DFT results

At the DFT (r2SCAN) level, orthorhombic HfSSe (Pnma, no. 62) shows a calculated band gap of 1.16 eV.
According to HSE06+D3(BJ), CdI2-type HfS2 (-4.5% [11-20] uniaxial strain, lateral dimensions fixed) has a calculated band gap of 1.32 eV. In experiments on HfS2 (P-3m1), the band gap is 1.96 eV (n-type).
According to HSE06+D3(BJ), monoclinic Sb4S5 (P21, no. 4) (under 3 GPa) has a calculated band gap of 1.49 eV.
According to hybrid DFT (HSE06), tetragonal Ta5Rh (P4/mmm, no. 123) (+1% (001) biaxial strain) has a calculated band gap of 0.00 eV.
According to r2SCAN+D3(BJ)-ATM+SOC, monoclinic PtSSe (C2/m, no. 12) (under biaxial strain of +2.4% in the (100) plane, other dimensions fixed) has a calculated band gap of 0.86 eV.
At the WC level, IrPdCuGa (F-43m) (-1% biaxial strain in the (001) plane) shows a calculated band gap of 0.00 eV.
At the HISS+SOC level, triclinic PdSe2Br2Cl4 (P-1, no. 2) shows a calculated band gap of 3.06 eV.
According to PBEsol+SOC, tetragonal MgYCu2 (P4/mmm, no. 123) has a calculated band gap of 0.00 eV.